Computed values

When Pb3HfTi2O9 (Cmmm) is calculated with AM05 (remark: doubtful), the hole conductivity effective mass (directional harmonic mean) is 0.457 m₀. We ran GGA-PBE on K2NiF6 (potassium hexafluoronickelate(IV)) (Fm-3m) (using the Rb2NiF6 cell parameters) and found that its calculated electronic band gap is 1.73 eV. We ran GGA-PBEsol on Ag3Fe (Pm-3m) (using the AlAg3 cell parameters) and found that its net spin moment is 0.76 Bohr magnetons per atom. We ran MACE-MPA-0 (machine-learned potential) on CrMo3N4 (P-3m1) (uniaxially strained by -0.8% along [1-100]) and found that its volume per atom is 9.6 Å^3/atom. When In3Ga3AlAs7 (R3m) is calculated with GGA-PBE, the crystallographic density Dx is 5.001 g/cm3, the ⟨dNN⟩ is 2.526 Å, the lattice constant a is 4.198 Å, the unit cell dimension c is 72.14 Å and the ⟨d⟩ from the As site to its 4 NNs is 2.574 Å. When KOSV (Pmm2) is calculated with GGA-PBEsol, the electronic density of states near the Fermi level (within about 0.2 eV) is 0.400 states/eV per atom, the avg. Fermi velocity vF is 2.451 10⁵ m/s, the spin polarisation in the vicinity of the Fermi level is 99.89 % and the maximum spin magnetic moment on a single atom is 1.772 μB. We ran r²SCAN+D3(BJ) on B5N8Sc3 (P3m1) (using the Al3B5N8 cell parameters) and found that its electronic density of states near the Fermi level (within about 0.4 eV) is 0.238 states/eV per atom. We ran GGA-PBEsol on AgLi3Ni3O8 (R-3m) and found that its formation energy from the elements is -1.01 eV per atom. We ran r²SCAN on BGaN3Sc (P3m1) and found that its calculated Eg (direct) is 3.114 eV. We ran MS2 on CsP2V2 (I4/mmm) and found that its electronic density of states near the Fermi level (within about 0.2 eV) is 0.856 states/eV per atom. We ran r²SCAN on CCo3Zn (Pm-3m) and found that its electronic density of states near the Fermi level (within about 0.2 eV) is 0.640 states/eV per atom, its spin polarisation in the vicinity of the Fermi level is -51.48 % and its maximum spin magnetic moment on a single atom is 1.579 μB. When a sheet of TaTe2 (tantalum ditelluride) (biaxial strain ε∥ = +3%) is calculated with DFT-LDA, the ⟨dNN⟩ is 2.780 Å, the thickness d from the bottommost to the topmost atom is 3.550 Å, the smallest first-neighbour distance of tantalum is 2.780 Å and the maximum distance from Ta to its first-shell neighbors is 2.780 Å. We ran r²SCAN on ordered PbZr0.5Ti0.5O3 (Pmm2) and found that its calculated Eg (direct) is 2.767 eV. When rock-salt InP (Fm-3m) is calculated with GGA-PBEsol, the electronic density of states near the Fermi level (within about 0.2 eV) is 0.528 states/eV per atom, the avg. Fermi velocity vF is 7.351 10⁵ m/s, the Hill shear modulus is 39.76 GPa, the Hill Young's modulus EH is 103.2 GPa, the stiffness matrix element C11 is 169.1 GPa and the stiffness matrix element C12 is 42.82 GPa. As measured, InP (F-43m) has a shear modulus of 34 GPa. As measured, InP (zincblende, F-43m) has a Young's modulus of 93.8 GPa (isotropic polycrystal average). We ran PBE+D3(BJ) on HfPtS2Se2 (P2/m) and found that its volume per atom is 21.4 Å^3/atom. We ran GGA-PBEsol on As2Cd2ScTa (F222) (using the ScTaGa2As2 cell parameters) and found that its electronic density of states near the Fermi level (within about 0.2 eV) is 0.703 states/eV per atom. We ran PBE+D3(BJ) on gamma-InSe (R3m) and found that its lowest optical phonon frequency at Γ (imaginary shown as negative) is 38.55 cm⁻¹. We ran MACE-MPA-0 (machine-learned potential) on ordered Sr0.5Ca0.5SnO3 (Fm-3m) and found that its volume per atom is 13.7 Å^3/atom. We ran rVV10 on Ni4SiGe (P-6m2) and found that its electronic density of states near the Fermi level (within about 0.2 eV) is 0.576 states/eV per atom. We ran DFT-LDA on ordered InGa0.5Al0.5O3 (P-6m2) and found that its conduction-band effective mass is 0.25 m₀. When rock-salt hafnium nitride (biaxially strained by +2.4% in the (001) plane) is calculated with GGA-PBEsol, the lowest optical phonon frequency at Γ (imaginary shown as negative) is 441.4 cm⁻¹. We ran GGA-PBE on a sheet of ordered Sn0.5Ge0.5Bi2Te4 (ε = +2% along the shortest lattice translation, zero transverse strain) and found that its conduction band minimum below the vacuum level is 3.72 eV. When MnVAs2 (P-3m1) is calculated with GGA-PBEsol, the lattice constant a is 3.454 Å, the unit cell dimension c is 5.781 Å, the crystallographic density Dx is 7.111 g/cm3 and the ⟨dNN⟩ is 2.448 Å. When BaPtPb (P-6m2) is calculated with PET-MAD-S 1.6 (machine-learned potential) (remark: without LO-TO splitting), the highest optical phonon frequency at Γ is 129 cm⁻¹.